Simulation summary

formula  space group  system  method  remark  computed energy band gap [eV]  lab value
BaCu2InSe3S  Cm  -4.5% uniaxial strain along [010], other dimensions held  vdW-DF-C09  -  0.00  -
TiIn  P4/mmm  -  HSE03  -  0.00  -
Fe₅Co₂Ni₅  C2/m, No. 12  +3.38% shear strain between [010] and [001]  HSEsol  -  0.00  -
Cu₃Mg  Pm3̄m, No. 221  -  HSE03  -  0.00  -
BiIn₅S₂Te₇  Cm, No. 8  on the lattice of BiSb5S2Te7  HSE06+D3(BJ)  -  0.59  -
TiAl2  P6422  -  rev-vdW-DF2  -  0.00  -
Zr₂Nb₄TaMoGe₄  I4mm, No. 107  -  optB88-vdW  -  0.00  -
Tl4Ga4Se7Te  P3m1  -  PBEsol0  doubtful  0.62  -
Ba₂CoAuN  P4/mmm, No. 123  -0.5% biaxial strain in the (001) plane  MGGAC  -  0.00  -
BiInSb₂Te₆  Imm2, No. 44  +2.4% shear strain between [001] and [010]  EV93  -  0.00  -
AuInGeSe₂S₂  C2, No. 5  -0.8% uniaxial strain along [100]  HSE06  -  1.76  -
La₂SiO₅  C2/c, No. 15  -3% biaxial strain in the (001) plane  r2SCAN  -  4.56  La2SiO5 (P21/c): optical gap = 4.94 eV (undoped, indirect Tauc plot, diffuse reflectance)